DFT results

Ta4Mo (R-3m), (0001) surface, 4.7 Å film by MS0 → work function φ 3.7 eV
ZnCo2Si (No. 123), (110) face, film thickness 15.2 Å by DFT-HSE06 → work function φ 4.7 eV
B2 AlY, (110) face, film thickness 5.0 Å by DFT-PBEsol → work function φ 3.2 eV
Ag2TcBr6 (R-3), sheet, 1 layer by HSE03 → work function φ 6.4 eV
PtIn5 (P21/m), (100) surface, 4.2 Å film by BEEF-vdW → work function φ 4.0 eV
Ti2Ta2Zn (Fmmm), (100) surface, 3.5 Å film by DFT-r2SCAN → work function φ 4.1 eV
MgScRhZn (F-43m), (110) surface, 11.3 Å film by DFT-PBEsol → work function φ 3.9 eV
PtNbS2Se2 (No. 6), free-standing 2D crystal, N = 3 layers by DFT-PBEsol (remark: doubtful) → work function φ 5.1 eV
ZrBe2 (No. 191), (10-11) face, film thickness 9.2 Å by DFT-HSE06 (remark: doubtful: the cells may differ in a second way, such as a distortion that only some of them made, so their differences needn't come from the stated change) → work function φ 3.6 eV
ZnRhRuTi (No. 216), (110) face, film thickness 6.4 Å by DFT-PBEsol → work function φ 4.7 eV
Zn2Pt2Ti (No. 12), (100) face, film thickness 9.2 Å by DFT-PBEsol → work function φ 4.3 eV
ordered LaP0.2As0.8 (No. 71), (010) face, film thickness 12.2 Å by DFT-PBEsol → work function φ 3.7 eV
Cu5Ge (No. 12), (100) face, film thickness 7.6 Å by DFT (LDA) → work function φ 4.6 eV
TaCo (Cmcm), (110) surface, 4.2 Å film by vdW-DF2 → work function φ 4.3 eV
SnK2RbSb3 (No. 8), (010) face, film thickness 10.8 Å by DFT (LDA) → work function φ 3.3 eV
Ni3AgSn2Bi (Cm), (010) surface, 8.3 Å film by HISS → work function φ 4.5 eV
Ag5Cu4 (Fmm2), (010) surface, 11.8 Å film by DFT-r2SCAN → work function φ 4.3 eV
AlIr2Mg2 (No. 71), (100) face, film thickness 7.8 Å by DFT-r2SCAN → work function φ 4.3 eV
InMg5 (No. 155), (10-10) face, film thickness 4.7 Å by WC → work function φ 3.2 eV
Ag5Sn (Cmmm), (010) surface, 18.1 Å film by DFT-r2SCAN → work function φ 4.2 eV
CuPd2Ta (No. 123), (110) face, film thickness 10.0 Å by r2SCAN+SOC → work function φ 4.5 eV
Cu2NiSi (No. 119), (100) face, film thickness 5.4 Å by DFT-r2SCAN → work function φ 4.8 eV
InAuZr (No. 189), (10-10) face, film thickness 6.2 Å by BEEF-vdW → work function φ 4.1 eV
Ta2Ti (No. 139), (110) face, film thickness 11.6 Å by PBEsol+SOC → work function φ 4.8 eV
SnTi2N, slab cut parallel to the (11-20) plane, thickness ≈ 8 Å, indices referred to the ordered cell, Si substituted for the outermost Sn by vdW-DF-cx → work function φ 3.3 eV
Zn5Pd4Hf (No. 123), (110) face, film thickness 8.7 Å by HISS → work function φ 4.5 eV
MoVAs4 (No. 8), (010) face, film thickness 8.2 Å by r2SCAN+SOC → work function φ 4.7 eV
VPd2NiGe2 (P-4m2), (001) surface, 6.6 Å film by DFT-PBEsol → work function φ 4.7 eV
IrSb2 (No. 14), (001) face, film thickness 12.2 Å by DFT-r2SCAN → work function φ 4.6 eV
Mo2WTaC4 (No. 156), (11-20) face, film thickness 4.4 Å by DFT-PBEsol → work function φ 4.3 eV
Cu2Nb, slab cut parallel to the (110) plane, around 10 Å thick, {100} surface in the parent cubic setting, substitutional Ag on the outermost Cu sites by mBEEF → work function φ 4.6 eV
Co3Pd2Ni3 (R3m), (11-20) surface, 3.8 Å film by r2SCAN+rVV10 → work function φ 4.5 eV